compound & space group & system & functional & remark & result \\
\hline
non-polar orthorhombic (Pbcn) HfO2 with Ce on 6.25% of the cation sites & - & clamped to the polar phase's (111) plane at +2% biaxial strain, in its own lowest orientation, one quasi-random Hf30Ce2O64 cell & r²SCAN+rVV10 & not checked against measurements & ΔE relative to the polar Pca2_1 film 48.9 meV per formula unit \\
2H-WSe2 (P63/mmc) with Ta on 3.12% of the W sites (5.0×10²⁰ cm⁻³) & - & bulk layered crystal, periodic array of neutral dopants, at the undoped r2SCAN+rVV10 lattice, no spin-orbit coupling & LAK on r²SCAN+rVV10 geometries & not checked against measurements & energy of the VBM above the Fermi level for the undoped host at the same hole concentration, assuming rigid bands 0.264 eV; electronic density of states at E_F from the undoped band structure, held rigid with the same number of valence band holes 4.2e+21 per eV per cm³ \\
reaction Ru(cod)(CO)3(g) + 19 H2O(g) → Ru(s) + 11 CO2(g) + 25 H2(g) & - & cod: 1,5-cyclooctadiene & CCSD(T) with measured sublimation enthalpies & - & enthalpy change of the reaction at 298 K 7.37 eV \\
bare Si(001)-2×1 surface & - & reaction SiH4(g) → SiH3* + H* (dissociative adsorption; SiH3 goes to the As atom and H to the Si atom) at the two atoms of one dimer (bare Si and bare As), A = 2.36 nm² per surface cell & RPBE//r²SCAN+rVV10 & not checked against measurements & energy of adsorption before reaction, with negative values for bound states 0.27 eV; product energy referenced to the separated reactants -0.71 eV \\
wurtzite Ga0.75Sc0.25N with B on 2.08% of the cation sites & - & stress-free, one quasi-random Ga35Sc12BN48 cell & hybrid DFT (HSE06) & not checked against measurements & a 3.262 angstrom; c 5.172 angstrom \\
MgAuGa & P-62m & r²SCAN geometry & LAK + Boltzmann transport with a constant mean free path & not checked against measurements & three-axis average of the transverse orbital MR at a field-mean free path product of 100 T nm 2.5 %; three-axis average of the transverse orbital MR at a field-mean free path product of 1000 T nm 53 %; orbital LMR at B × MFP = 100 T nm (mean of three axes) 1.2 %; orbital LMR at B × MFP = 1000 T nm (mean of three axes) 17 % \\
alpha-aluminum oxide & R-3c & C-Zn pair (C(Al)–Zn(Al)), net charge 0 e & DFT (r2SCAN) & such values missed their lab check & initial-state ΔBE(O 1s) vs. defect-free crystal (single atom at r = 3.8 Å from defect center) -1.12 eV \\
amorphous InGaZnO4 with a low mass density of 4.75 g cm⁻³ & - & In atom (neighbours O at 2.04, 2.09 and 2.18 Å; nearest metal Zn at 2.77 Å; 3.41 Å from the defect) with the most spin in its sphere at an O vacancy holding one H (charge 0; as H on metal; the missing O was bonded to 2 In and 1 Ga; nearest metals Ga at 1.7 Å, In at 1.9 Å, Ga at 3.3 Å, In at 3.4 Å and Zn at 3.7 Å) & HSE06 on r²SCAN geometries & not checked against measurements; a learned potential made the glass; this method's Ga and In couplings were 30 to 70% too small in two measured radicals; the isotropic part lacks core polarization; this form is never the stable one in HSE06 & ¹¹⁵In isotropic hyperfine coupling constant 6715 MHz; weakest principal hyperfine coupling to the indium-115 nucleus 6606 MHz; ¹¹⁵In HFCC (intermediate-magnitude principal component) 6609 MHz; A_max(¹¹⁵In) (hyperfine principal value of largest magnitude) 6931 MHz \\
NH2/NH-terminated amorphous Si3N4 (4.3 NH2/nm², 4.3 NH/nm²) & - & tetrakis(dimethylamido)titanium adsorbed, A = 1.16 nm² per cell & r²SCAN+rVV10 & not checked against measurements; one patch of a glass that a learned potential made; the slab has a lower form & energy change on adsorption of the intact molecule (negative if bound) -0.92 eV \\
transition state in the aqueous cleavage of the Ge-H bond of GeH(GeH3)2-H (a cluster model of germanium) by water & - & 6 further explicit waters, in pure water, direct path with no adduct; at this point: Ge-O forms, Ge-H breaks and H transfer & ωB97M-V/SMD//B3LYP-D4 & - & Wiberg index of the scissile Ge–H bond to the leaving group 0.18; q_IAO(central Ge) 0.43 e; charge of the departing H atom in the intrinsic atomic orbital basis -0.15 e; WBI of the forming Ge–O bond 0.40 \\
the reaction CHC* + O* → C2* + OH* on Ir(111) & - & - & optB88-vdW//rev-vdW-DF2 & the same calculation in rev-vdW-DF2 missed its lab check & transition-state energy relative to the separately adsorbed reactants 1.63 eV \\
tantalum nitride & P-6m2 & free-standing (10-10) slab, 1.78 nm thick,, [0001] transport at 300 K, 14 atomic planes, top and bottom surfaces differ, upper one terminated by Ta & PBEsol on rescaled r²SCAN geometries & not checked against measurements & ballistic conductance per unit width 7.19 G₀/nm; ballistic conductance per unit cross-sectional area 0.314 ×10¹⁵ S/m²; ballistic conductance per unit area relative to bulk 9.84; conductivity ratio σ/σ_bulk assuming equal, constant relaxation times 8.85 \\
H2O2-mediated oxidation of the SiGe model compound GeH2(SiH3)–H at the Ge–H bond in water & - & 3 extra explicit waters, c(etchant) = 1 mol/L, oxidation in one step & ωB97M-V/SMD//B3LYP-D4 & this method missed its lab check; B3LYP-D4 and ωB97M-V disagree, so the saddle may be misplaced; probably too high, as this functional overestimates saddles with a long O-O bond; ωB97M-V's barriers for Ge and SiGe are far above those from measured etch rates & Gibbs free energy barrier at 25 °C (largest rise from the reactants or any preceding minimum) 168.8 kJ mol⁻¹; decadic logarithm of the Eyring–Polanyi rate per bond in s⁻¹ at 25 °C with etchant at 1 mol dm⁻³ -16.8; Eyring log(k_2/M⁻¹ s⁻¹) per bond at 25 °C and infinite dilution -16.8 \\
Sr4In2N & I41/amd & r2SCAN structure & r²SCAN + SOC + Boltzmann transport with a constant mean free path & the same calculation in r2SCAN missed its lab check; so anisotropic that a polycrystal's value can lie far from the mean & effective carrier density derived from the magnitude of the averaged Hall coefficient at 295 K 0.459 ×10²² cm⁻³; μ_H/λ at 295 K (mean free path λ in nm) 3.24 cm²/Vs \\
trinickel silicide & Pm-3m & Si on the Ni site & PBEsol + dilute-defect thermodynamics with r²SCAN vibrations & not checked against measurements; uses lower magnetic states in which it wasn't relaxed & log10 c_eq (per lattice site) at 400 °C, stoichiometric composition -8.4; base-10 logarithm of the equilibrium number of defects per lattice site at 400 °C in off-stoichiometric material with 0.2 at.% excess nickel -14.1; base-10 logarithm of the equilibrium number of defects per lattice site at 400 °C in off-stoichiometric material with 0.2 at.% excess silicon -2.7 \\
the gas-phase dissociative electron attachment e⁻ + SnEtCl3 → SnCl3 + C2H5⁻ & - & - & PBE0-D3(BJ)//ωB97X-D3(BJ) & not checked against measurements & 0 K thermochemical limit for the reaction 3.04 eV \\
bare amorphous HfO2 surface & - & etch step *OH + *OH → *O + H2O(g) (H2O forming from OH and a neighbouring OH; once the site has reacted with 2 HBr), surface area of 1.19 nm² per cell & RPBE//r²SCAN+rVV10 & not checked against measurements; one patch of a glass that a learned potential made; the initial surface may have a lower form & activation energy 1.27 eV; transition-state energy relative to the adsorbed products 0.85 eV; overall energy barrier, desorption included (largest energy rise from any state to any later state) 1.27 eV \\
ditantalum nitride & P-31m & Cl bound to the N vacancy, the lowest of the inequivalent N sites, Cl next to 6 Ta, including the vacancy's formation, Cl taken from HCl with release of H2, removed N referred to the pure element & DFT (r2SCAN) & not checked against measurements & heat of solution without zero-point correction 7.16 eV; solution energy E_sol including zero-point energy 7.18 eV \\
wurtzite zinc oxide & P6_3mc & Pd replacing Zn, total magnetic moment 2 μB for q = +2 and 3 μB for q = +1 & HSE06 + one-dimensional multiphonon theory & a lower electronic state was found; one vibration describes it poorly; other routes probably dominate; such values missed their lab check badly, and real capture can be far faster & direct multiphonon electron capture cross-section at 300 K, charge state +2 3.4e-17 cm²; direct multiphonon electron capture cross-section at 150 K, charge state +2 2.5e-17 cm²; direct multiphonon electron capture cross-section at 450 K, charge state +2 5.9e-17 cm²; electron capture coefficient C_n at 300 K by direct multiphonon capture, initial charge state +2 8.1e-10 cm³/s; E_a of the electron capture cross section around 300 K, defect initially in charge state +2 0.03 eV \\
disilicon dinitride oxide & Cmc2_1 & interstitial H atom, minimum-energy geometry along the jump path & DFT (r2SCAN) & a rival form or path lies close; not checked against measurements & relaxation volume in charge state +1 with the Fermi level at the valence band maximum -4.1 Å3; charge-state +1 relaxation volume, Fermi level pinned to the conduction band edge 6.6 Å3 \\
electron-attachment-induced CHF2 loss from gas-phase CF3CH2OCF2CHF2 giving CF3CH2OCF2⁻ & - & parent molecule: 1,1,2,2-tetrafluoroethyl 2,2,2-trifluoroethyl ether & r²SCAN-D4//ωB97X-D3(BJ) & not checked against measurements & 0 K thermochemical limit for the reaction 2.12 eV \\
amorphous TiO2 with 4.1 OH per nm² & - & dimethylbis(methylcyclopentadienyl)hafnium adsorbed, 1.46 nm² cell & transition-state theory on optB88-vdW//r²SCAN+rVV10 & not checked against measurements; one patch of a glass that a learned potential made & E_a(molecular desorption, 250 °C) in the Arrhenius rate law 1.32 eV; 150 °C rate constant for desorption as the intact molecule, as log10(k/s⁻¹) 2.5; 250 °C rate constant for desorption as the intact molecule, as log10(k/s⁻¹) 5.5; 350 °C rate constant for desorption as the intact molecule, as log10(k/s⁻¹) 7.5; 450 °C rate constant for desorption as the intact molecule, as log10(k/s⁻¹) 9.0 \\
the intermediate in the aqueous cleavage of the Si-N bond of Si(NH2)3-N(SiH3)2 (a cluster model of silicon nitride) by OH⁻ & - & 3 further explicit waters, etchant at 1 mol/L, associative path; at this point: adduct & ωB97M-V/SMD//B3LYP-D4 & - & Wiberg index of the scissile Si–N bond to the leaving group 0.63; q_IAO(central Si) 1.68 e; charge of the departing N atom in the intrinsic atomic orbital basis -1.32 e; Wiberg bond index of the newly formed Si–O bond 0.47 \\
4H-SiC & P63mc & Au on Si's site, 4H polytype, hexagonal (h) Si site, neutral, 3 unpaired electrons & DFT (r2SCAN) & - & on-site force constant of Au along the softest direction 12.4 eV/Å²; intermediate principal value of the onsite force-constant tensor Φ_ii of the gold atom 12.6 eV/Å²; Au self-force constant along the stiffest principal axis 12.6 eV/Å² \\